First-principles data

CaC4O4 [I41/amd], (110) surface, 4.9 Å film; HSE06 hybrid DFT; surface energy per unit area: 0.34 J m⁻²
Ti$_{6}$Rh$_{7}$Al$_{16}$ [Fm-3m, cubic], Ni$_{Rh}$ defect (site 1 of 2), substituted fraction x = 1/7; HSE06 hybrid DFT; substitution energy E$_{sub}$: 0.89 eV
VSnPtSe$_{6}$ [Cm, monoclinic]; HSEsol; total magnetic moment per atom: 0.16 μ_B/atom
K$_{2}$N$_{2}$F [C2/m, monoclinic]; PET-MAD-S 1.6 (machine-learned potential) (remark: without LO-TO splitting); highest optical phonon frequency at Γ: 1948 cm⁻¹